HSE06 ΔSCF on r²SCAN+rVV10 geometries predicts that an F atom (bonded to H, and to Hf of the surface; donating an H bond to O) of intact adsorbed HF on hydroxyl-covered monoclinic HfO2(001) with a bridging OH density of 7.6 × 10¹⁴ cm⁻² (coverage 0.95 per nm²) (remark: its lab check passed, but had no case like this; at best metastable, as a reacted form is lower) has a F 1s core-level binding energy (CLBE, from the surface's pre-adsorption vacuum level, aligned to one measured peak) of 691.29 eV.